When the (110) surface of LiScPdSn [F-43m] (6.8 Å film) is calculated with DFT-PBEsol, the work function Φ is 3.1 eV.
When a (110) slab of tetragonal BaLa₂Zn₃ [P4/mmm] (slab thickness = 10.7 Å) is calculated with r2SCAN+SOC, the work function Φ is 2.8 eV.
We ran r2SCAN+rVV10 on the (110) surface of LiNi2Si [Fm-3m] (5.8 Å film) and found that its work function Φ is 4.0 eV.
When a (100) slab of tetragonal Ti₂Nb₅Mo [I4/mmm] (slab thickness = 9.1 Å) is calculated with r2SCAN+D3(BJ)-ATM, the work function Φ is 4.6 eV.